First-principles data

- an O vacancy near the interface of amorphous HfO2 on monolayer WSe2, 5.2 Å into the amorphous HfO2 from interface 1, at a site bonded to 4 Hf: HSE06+D3(BJ) (remark: one site in one model; shallow levels aren't counted; a nearby site is lower; a lower state of another sort isn't counted; a lower structure may be missing) energetically favoured charge state with the Fermi level at the valence-band maximum of single-layer WSe$_2$ 2 e, most stable charge state for E$_F$ at the CBM of single-layer WSe$_2$ 0.00 e